Calculated properties

[r2SCAN + spin-orbit coupling] IrS2 (Pnma, #62), valence-band holes (remark: The undoped crystal's own electrons and holes change the coefficient by 10 μV/K or more up to 10¹⁸ per cm³ at 600 K and up to 10²⁰ at 900 K, and the second set's often at heavier doping and lower temperature too. Those values hang on the gap, and on giving electrons and holes the same relaxation time. r2SCAN usually makes a gap too narrow. HSE06 gives these bands a gap of 1.11 eV): peak relaxation-time-normalized power factor at room temperature = 14 ×10¹⁰ W/(m K² s), peak relaxation-time-normalized power factor at 600 K = 25 ×10¹⁰ W/(m K² s), peak relaxation-time-normalized power factor at 900 K = 32 ×10¹⁰ W/(m K² s)
[DFT (r2SCAN)] La4AuIn3 (P4/mmm, #123): electric field gradient V_zz at Au = 5.09 ×10²¹ V/m², electric field gradient asymmetry η at the gold nucleus = 0.00, Au quadrupolar coupling magnitude = 67.3 MHz, frequency of the uppermost Au NQR line = 33.7 MHz
[r2SCAN+rVV10] Cs2HgI2F2 (I4/mmm): Hg quadrupolar coupling magnitude = 252 MHz, frequency of the uppermost Hg NQR line = 126 MHz
[r2SCAN+rVV10] Ba2GaBi5 (I4mm, #107): bulk modulus = 24.2 GPa, universal anisotropy = 1.7
[DFT (r2SCAN)] Pt2RhGe (Fmmm): electric field gradient asymmetry η at the rhodium nucleus = 0.03
[HSE06 + spin-orbit coupling] BaZrN2 (P4/nmm, #129): intrinsic electron or hole concentration at 900 K = 3.4e+14 per cm³
[DFT (r2SCAN)] ScCrIr4Ga2 (P4/mmm): electric field gradient V_zz at Cr = -0.12 ×10²¹ V/m²
[r2SCAN + spin-orbit coupling] FeCo5 (P-62m): magnetocrystalline anisotropy constant = -2.13 MJ/m³, MCA energy = -0.14 meV per magnetic atom
[DFT (r2SCAN)] 4H-SiC channel with an a-Al0.5Ca0.5O0.76N0.33 dielectric (remark: a learned potential made the glass): dielectric film density = 2.914 g/cm³, gate dielectric optical permittivity ε_opt = 3.433
[hybrid DFT (HSE06)] chalcopyrite BeSnAs2, antisite Be on the Sn sublattice (remark: further charges may be stable): acceptor ionization energy (0/−1) = 0.03 eV, (0/−1) charge transition level below the CBM = 1.31 eV, (−1/−2) charge transition level above the VBM = 0.12 eV, (−1/−2) charge transition level below the CBM = 1.21 eV
[r2SCAN+rVV10] Tl2HgAuCl6 (C2/m, #12), Au-197 Moessbauer spectrometry: QS(Au) = 1.04 mm/s, electric field gradient V_zz at Au = 9.77 ×10²¹ V/m², electric field gradient asymmetry η at the gold nucleus = 0.08
[DFT (r2SCAN)] Y2NiCoO6 (P2_1/c, #14): magnetic Curie temperature = 234 K, mean-field ordering temperature = 318 K, paramagnetic Curie temperature θ_p = 311 K, spin-wave bandwidth = 208 meV, D_sw = 280 meV Å², exchange stiffness = 3.2 pJ/m